Computed values

At the r2SCAN+U level, double perovskite Ba2MnMoO6 [Fm-3m] shows an E_hull of 0.0 meV atom⁻¹ and a crystal density of 6.28 g/cm³. According to DFT (r2SCAN), ScRhAl [Pnma] has a reflectance (λ = 450 nm) of 52 %, a reflectance (λ = 550 nm) of 54 %, a reflectance (λ = 633 nm) of 53 % and a reflectance (λ = 650 nm) of 54 %. According to DFT (r2SCAN), orthorhombic perovskite SRO has a Fermi-level DOS projected onto Sr 4d orbitals (per eV per Sr atom) of 0.023, a Fermi-level DOS projected onto Ru 4d orbitals (per eV per Ru atom) of 0.79 and a Fermi-level DOS projected onto O 2p orbitals (per eV per O atom) of 0.12. At the r2SCAN+U level, Ni5Cr(PO4)6 [R3] shows a theoretical band gap Eg of 0.3 eV. According to DFT (r2SCAN), Sc5Ru4Rh intermetallic [P4/mmm] has a Fermi-level DOS projected onto Sc 3d orbitals (per eV per Sc atom) of 0.40, a Fermi-level DOS projected onto Ru 4d orbitals (per eV per Ru atom) of 0.57 and a Fermi-level DOS projected onto Rh 4d orbitals (per eV per Rh atom) of 0.27. At the DFT (r2SCAN) level, Mg3Ga2Sn2 intermetallic [C2/m] shows a real part of the dielectric function at 633 nm of 13 and an imaginary part of the dielectric function at 633 nm of 24. According to r2SCAN+rVV10, nickel vanadium telluride (NiVTe) [P-3m1] has a shear modulus of elasticity of 25.1 GPa, an elastic modulus of 64.2 GPa, a transverse contraction ratio of 0.28, a crystal density of 7.08 g/cm³, a bulk modulus (K) of 40.0 GPa and a universal anisotropy index A^U of 2.7. At the r2SCAN+U level, MgNiFe4O8 [R3m] shows a K/G of 2.49, a speed of sound (longitudinal) of 7.62 km/s, a transverse wave speed cT of 3.90 km/s, a mean sound speed of 4.37 km/s, a Debye temperature of 591 K and a minimum phonon thermal conductivity of 1.8 W m⁻¹ K⁻¹.